Task: estimate the hybrid DFT (HSE06) result for O vacancy decorated with 2 H atoms near the amorphous ZrO2/amorphous Al2O3 interface (0.1 angstroms inside the Al2O3 (amorphous) from interface 1) (remark: one site in one model; a metastable level; the glass itself may hold the carrier; the passivant doesn't stay bonded at the defect; this method missed its lab check).
Answer: +3/+2 trap level above the valence band edge of amorphous ZrO2 0.51 eV